DFT results

TiIn3 (I4/mmm), neutral In-on-Ti antisite, 36-atom cell by r²SCAN -> average displacement of first-nearest-neighbor atoms away from the defect site 0.066 angstrom, maximum atomic displacement in the host lattice 0.096 angstrom
monoclinic K2S2O5 (P2_1/m), neutral V_O (site 1 of 3), 36-atom cell by r²SCAN -> average displacement of first-nearest-neighbor atoms away from the defect site -0.245 angstrom, maximum atomic displacement in the host lattice 0.251 angstrom
La2Ag3InAl4 (P-4m2), neutral Ag vacancy (5-fold site), 30-atom cell by r²SCAN -> average displacement of first-nearest-neighbor atoms away from the defect site -0.554 angstrom, maximum atomic displacement in the host lattice 2.029 angstrom
monoclinic Ni2Co7Y3 (C2/m), neutral Y_Ni, 36-atom cell by r²SCAN -> average displacement of first-nearest-neighbor atoms away from the defect site 0.225 angstrom, maximum atomic displacement in the host lattice 0.289 angstrom
rhombohedral Ga4In3P7 (R3m), neutral Ga_P (site 7 of 7), 42-atom cell by r²SCAN -> average displacement of first-nearest-neighbor atoms away from the defect site 0.043 angstrom, maximum atomic displacement in the host lattice 0.070 angstrom
monoclinic AsNbO4 (P2_1), neutral V_As, 24-atom cell by HSE -> average displacement of first-nearest-neighbor atoms away from the defect site 0.600 angstrom, maximum atomic displacement in the host lattice 1.411 angstrom
monoclinic Pb8S5SeTe2 (P2/m), neutral Se_Pb (next to 4 S and 2 Te), 32-atom cell by r²SCAN -> average displacement of first-nearest-neighbor atoms away from the defect site 0.036 angstrom, maximum atomic displacement in the host lattice 0.445 angstrom
monoclinic Al2GaP2As (Cm), neutral V_As, 36-atom cell by r²SCAN -> average displacement of first-nearest-neighbor atoms away from the defect site -0.188 angstrom, maximum atomic displacement in the host lattice 0.371 angstrom
Rb3AlF6 (I4/m), neutral Rb vacancy (8-fold site), 30-atom cell by GGA-PBEsol -> average displacement of first-nearest-neighbor atoms away from the defect site 0.224 angstrom, maximum atomic displacement in the host lattice 0.760 angstrom
tetragonal InZnSc6 (P4/mmm), neutral V_In, 32-atom cell by r²SCAN -> average displacement of first-nearest-neighbor atoms away from the defect site -0.018 angstrom, maximum atomic displacement in the host lattice 0.321 angstrom
tetragonal InIr2Ti2 (P4/mbm), neutral V_Ir, 40-atom cell by r²SCAN -> average displacement of first-nearest-neighbor atoms away from the defect site -0.020 angstrom, maximum atomic displacement in the host lattice 0.137 angstrom
tetragonal SnGaMg14 (P4/mmm), neutral V_Mg (site 5 of 5), 32-atom cell by r²SCAN -> average displacement of first-nearest-neighbor atoms away from the defect site -0.037 angstrom, maximum atomic displacement in the host lattice 0.173 angstrom
orthorhombic AlIrRuMo5 (Pmm2), neutral Ru_Ir, 32-atom cell by r²SCAN -> average displacement of first-nearest-neighbor atoms away from the defect site -0.005 angstrom, maximum atomic displacement in the host lattice 0.010 angstrom
tetragonal Ga3InBa2Ge4 (P-4m2), neutral V_Ga (5-fold site), 30-atom cell by r²SCAN -> average displacement of first-nearest-neighbor atoms away from the defect site 0.101 angstrom, maximum atomic displacement in the host lattice 0.257 angstrom
tetragonal GaMnV (I4mm), neutral Vac_Ga, 27-atom cell by r²SCAN -> average displacement of first-nearest-neighbor atoms away from the defect site -0.018 angstrom, maximum atomic displacement in the host lattice 0.100 angstrom
orthorhombic Ga4Se3S (Pmn2_1), neutral V_S, 32-atom cell by r2SCAN+D3(BJ) -> average displacement of first-nearest-neighbor atoms away from the defect site -0.119 angstrom, maximum atomic displacement in the host lattice 0.364 angstrom
tetragonal Li2ClBr (P-4m2), neutral V_Br, 32-atom cell by r²SCAN -> average displacement of first-nearest-neighbor atoms away from the defect site -0.181 angstrom, maximum atomic displacement in the host lattice 0.183 angstrom
cubic CrCaNaH6 (F-43m), neutral V_Cr, 36-atom cell by GGA-PBEsol (remark: doubtful: the result may have an error that comes from the set-up or the analysis) -> average displacement of first-nearest-neighbor atoms away from the defect site -0.722 angstrom
cubic AlFe2Ge (Pm-3m), neutral Al_Ge (site 2 of 2), 32-atom cell by r²SCAN -> average displacement of first-nearest-neighbor atoms away from the defect site 0.050 angstrom, maximum atomic displacement in the host lattice 0.114 angstrom
tetragonal SnGeSi4N8 (I-4), neutral Ge_Si, 28-atom cell by HSE -> average displacement of first-nearest-neighbor atoms away from the defect site 0.088 angstrom, maximum atomic displacement in the host lattice 0.097 angstrom
tetragonal AlBaGeF (P4/nmm), neutral V_F, 32-atom cell by r²SCAN -> average displacement of first-nearest-neighbor atoms away from the defect site 0.173 angstrom, maximum atomic displacement in the host lattice 0.192 angstrom
trigonal Al2Ga2As3Sb (P3m1), neutral Sb_As (next to 1 Al and 3 Ga), 32-atom cell by r²SCAN -> average displacement of first-nearest-neighbor atoms away from the defect site 0.114 angstrom, maximum atomic displacement in the host lattice 0.145 angstrom
triclinic Cd3B2O6 (P-1), neutral V_O (site 2 of 6), 44-atom cell by r²SCAN -> average displacement of first-nearest-neighbor atoms away from the defect site -0.134 angstrom, maximum atomic displacement in the host lattice 0.476 angstrom
Nb5Pd2 (I4/mmm), neutral Pd-on-Nb antisite (next to 9 Nb and 5 Pd), 35-atom cell by r²SCAN -> average displacement of first-nearest-neighbor atoms away from the defect site -0.001 angstrom, maximum atomic displacement in the host lattice 0.040 angstrom
trigonal Ni4Pt3Ge4 (P3m1), neutral V_Pt (14-fold site), 33-atom cell by r²SCAN -> average displacement of first-nearest-neighbor atoms away from the defect site -0.078 angstrom, maximum atomic displacement in the host lattice 0.479 angstrom
orthorhombic Cu7Ni5 (Pmm2), neutral V_Ni (site 4 of 5), 48-atom cell by r²SCAN -> average displacement of first-nearest-neighbor atoms away from the defect site -0.025 angstrom, maximum atomic displacement in the host lattice 0.064 angstrom
MgCd5Se2Te4 (P3m1), neutral Se vacancy (site 1 of 2), 36-atom cell by r²SCAN -> average displacement of first-nearest-neighbor atoms away from the defect site -0.357 angstrom, maximum atomic displacement in the host lattice 1.037 angstrom
monoclinic SnPb6Se4Te3 (Cm), neutral Se_Pb (site 4 of 6), 42-atom cell by r²SCAN -> average displacement of first-nearest-neighbor atoms away from the defect site 0.049 angstrom, maximum atomic displacement in the host lattice 0.212 angstrom
CdZn5O6 (Cm), neutral O vacancy (site 6 of 6), 24-atom cell by r²SCAN -> average displacement of first-nearest-neighbor atoms away from the defect site -0.113 angstrom, maximum atomic displacement in the host lattice 0.239 angstrom
tetragonal Zn4Ag (I4/mmm), neutral V_Zn (next to 12 Zn), 25-atom cell by r²SCAN -> average displacement of first-nearest-neighbor atoms away from the defect site -0.022 angstrom, maximum atomic displacement in the host lattice 0.143 angstrom
orthorhombic Ni3Co13 (Amm2), neutral Co_Ni (next to 9 Co and 3 Ni), 32-atom cell by r²SCAN -> average displacement of first-nearest-neighbor atoms away from the defect site 0.002 angstrom, maximum atomic displacement in the host lattice 0.015 angstrom
cubic GaNiRuMn (F-43m), neutral Ni_Ga, 32-atom cell by r²SCAN -> average displacement of first-nearest-neighbor atoms away from the defect site -0.022 angstrom, maximum atomic displacement in the host lattice 0.034 angstrom